DFT results

* Cl<sub>4</sub>Rb<sub>2</sub>Se in I4/mmm, no. 139, (101) surface plane: r²SCAN E<sub>vac</sub> − E<sub>VBM</sub> 5.42 eV
* Hf(CN2)2 in Pbcn: r²SCAN mass density 3.80 g cm⁻³, energy relative to competing phases 24 meV per atom, crystal binding energy relative to isolated atoms 6.46 eV atom⁻¹
* Pr3SbO7 in Cmcm: r²SCAN ΔH<sub>f</sub> -3.06 eV atom⁻¹
* Ta24W7Mn in Fmmm: r²SCAN net magnetic moment μ 0.00 μB per atom